formula & symmetry & case & method & result & experiment \\
\hline
ScAlN$_2$ & R-3m, #166 & - & PBE0 & theoretical smallest direct gap 3.450 eV & - \\
EuSmB$_{12}$ & Fm-3m, #225 & - & PBE+U & mean atomic volume 10.2 A^3/atom & - \\
defect chalcopyrite zinc gallium sulfide & - & under uniaxial strain of -0.5% in the [100] direction & PET-OMAD-S (machine-learned potential) & strain energy 0.074 meV/atom; σ (uniaxial, tension positive) -0.237 GPa & - \\
rock-salt lead monotelluride & Fm-3m, #225 & P = 1.5 GPa & DFT-PBEsol & a-axis lattice constant 6.376 Å; ρ 8.579 g/cm^3; mean nearest-neighbor separation 3.188 Å; distance from lead to the closest atom in its first coordination shell 3.188 Å; maximum distance from Pb to its first-shell neighbors 3.188 Å; relative volume change -3.071 % & PbTe (Fm-3m): a = 6.461 Å (single crystal, undoped); PbTe (altaite, Fm-3m) at ambient pressure: density = 8.2 g/cm³ \\